Simulation summary

RPBE//rev-vdW-DF2 gives the reaction HfCp2N* + H* → HfCpN* + CpH* on Hf/N-terminated HfN(100) (remark: this method puts whole depositions too far uphill; an adsorbate's ring lies on the surface, and has nearly left its metal) a reaction energy with each species adsorbed separately of 0.46 eV.

rev-vdW-DF2//r2SCAN+rVV10 gives the etch step (*O)2SiF2 + HF(g) + NH3(g) → (*O)SiF3 + *OH + NH3(g) (HF breaking the Si-O back bond, with NH3 as the proton's relay; once the site has reacted with 1 HF) on α-quartz SiO2(10-10) with a vicinal silanol density of 7.6 nm⁻² (1.31 nm² slab model) (remark: not checked against measurements) a ΔE (separated reactants → separated products) of -0.06 eV, an overall reaction energy at the best site identified (reactants and products both separated) of -0.56 eV and an adsorbed product complex energy with respect to the isolated reactants of -0.67 eV.